Computed values

hydrogenated amorphous silicon (a-Si:H) containing 10% hydrogen (H12Si108 supercell), reaction Si-H + HBr → Si-Br + H2 of one molecule with one Si-H bond, at one 1.5 Å bond picked for a low product, with the attacked Si bonded to 1 H and 3 Si, and the leaving H to 1 Si by r2SCAN on r2SCAN+rVV10 geometries (remark: barely checked against measurements; a learned potential made the glass; probably about 0.2 eV too low, to judge by coupled cluster on molecules) → barrier to reaction from the molecule's energetically most favourable state beside the bond 0.69 eV
wz-GaN:Be,Si with 4.17% Be and 4.17% Si as percentages of all cation sites, stress-free, one quasi-random Ga44Be2Si2N48 cell by r2SCAN+rVV10 → mean in-plane Born effective charge of N (plane normal to c) -2.62 e, mean Z*_33 of N (3 ∥ c) -2.75 e
monoclinic hafnium dioxide, complex of Lu at the Hf position and La at the Hf position, charge -1, spin 1/2, about C1 symmetry, nucleus: Hf with 7 O at 2.03 to 2.30 Å, 3.97 Å from the atom with the most spin by PBEsol on HSE06 geometries (remark: this charge is never the stable one) → Voronoi spin population of the atom 0.007 electrons
anatase TiO2(001) hydroxylated to 4.7 terminal OH groups/nm², Cl atom (bonded to Si, and to Ti of the surface; accepting an H bond from O; one of 2 alike) of intact adsorbed Si(nPr)Cl3, coverage 0.78 per nm² by HSE06 ΔSCF on r2SCAN+rVV10 geometries (remark: its lab check passed, but had no case like this; the real surface's full reconstruction is left out) → Cl 2p3/2 binding energy (referenced to the vacuum level of the adsorbate-free surface, calibrated to one measured line) 204.51 eV
ALD surface step HCOOH* + Cl* → HCOO* + HCl* on Ir(111) with 7.8 nm⁻² of preadsorbed Cl, 1.03 nm² cell by harmonic transition-state theory on rev-vdW-DF2 (remark: this method missed its lab check on clean surfaces' barriers; the search may have missed a lower arrangement of the layer) → log10(k_f/s⁻¹) at 200 °C, per site at unit coverages 3.9, log10(k_f/s⁻¹) at 300 °C, per site at unit coverages 4.9, log10(k_f/s⁻¹) at 400 °C, per site at unit coverages 5.6, log10 of the reverse rate constant in s⁻¹ at 300 °C, per site at unit coverages 6.7
Ti(CH3CH(CH3)O)4 adsorbed on the Si/Ti-terminated (0001) surface of Ti5Si3 by rev-vdW-DF2 → ZPE change on adsorption 0.05 eV, net adsorbate charge (Bader partitioning of the electron density) -0.74 e, ΔΦ_ads at an area of 1.44 nm² per adsorbate -1.27 eV, highest harmonic vibrational frequency of the adsorbate 3037 1/cm
β-phase Si3N4(0001) with F and NH densities of 6.0 and 6.0 per nm², C atom (in C11H13Hf; bonded to H, 2 C and Hf; one of 10 alike) of reacted HfCp2Me2 (split into C11H13FHf (with F from the slab, with no bond to the surface) and CH3 (on Si)), coverage 0.67 per nm² by HSE06 ΔSCF on r2SCAN+rVV10 geometries (remark: its lab check passed, but had no case like this; other products may be lower) → C 1s binding energy (referenced to the vacuum level of the adsorbate-free surface, calibrated to one measured line) 290.08 eV
Si3≡C• dangling bond near the SiO2/4H-SiC polar-face interfaces, model 3, 0.7 Å into the 4H-SiC from interface 2, the C face, (000-1), of 4H-SiC against SiO2, total charge +1, reaction: C-H → bare C + H in a nearby bond by HISS (remark: one path at one site in one model; the bonds that change differ from those named; the same calculation in HSE06 missed its lab check) → forward barrier height 3.12 eV
bixbyite In2O3(111) with a fluorinated surface holding 10.1 F per nm², etch step *InF4 + HCl(g) → *InF4-Cl + H (on 1 F) (HCl splitting its H-Cl bond), 1.78 nm² cell by r2SCAN+rVV10 (remark: the surface has many forms, and lower ones may exist; charges from the smooth valence density) → Bader charge of the reacting O atom at the transition state -1.25 e, Bader charge of the reacting In atom at the transition state 2.03 e, Bader charge of the reacting Cl atom at the transition state -0.38 e, Bader charge of the reacting H atom at the transition state 0.47 e
zinc blende gallium(III) arsenide, complex of a Ga-site vacancy and Sn at the Ga position, charge 0, spin 1, about Cs symmetry, nucleus: Ga with 4 As at 2.44 to 2.47 Å, 4.58 Å from the atom with the most spin, mean of 2 alike by r2SCAN on HSE06 geometries (remark: probably depends on the cell's size; the isotropic part lacks core polarization; in a test radical the isotropic part was over 25% off the all-electron value) → isotropic hyperfine parameter a(⁶⁹Ga) -15.8 MHz, ⁶⁹Ga anisotropic hyperfine parameter b (A∥ = a + 2b) 0.98 MHz
non-crystalline In-Zn oxide of metal composition In:Zn = 1:5, O atom (neighbours Zn at 1.95 Å (which has 4 O), Zn at 1.96 Å (4 O), Zn at 1.98 Å (4 O), Zn at 2.04 Å (4 O)), defect-free, quenched sample 1, 1 eV broadening, energy scale calibrated to ZnO's measured peak by r2SCAN with a full core hole (remark: such values missed their lab check; a learned potential made the glass) → O K-edge onset energy (σ = 0.25 Mb) 532.10 eV, O K-edge XAS intensity-weighted average energy (IWAE, 528–548 eV) 538.48 eV, O K-edge NEXAFS peak position (1st of 2) 535.0 eV, E_peak (O K-edge XAS, 2nd of 2 peaks) 544.6 eV
aqueous cleavage of the Si-Ge bond of Si(OH)-Ge at a corner of a ten-atom cage cut from silicon and capped with H, as on a (111) face, with Si elsewhere (a cluster model of SiGe) by HF, 3 further explicit waters, etchant at 1 mol/L, associative path by ωB97M-V/SMD//B3LYP-D4 (remark: this method missed its lab check; no saddle was found, so a constrained structure stands in for it) → ΔG of TS2 vs. separated reactants (Si–Ge cleavage, 25 °C) 64.0 kJ mol⁻¹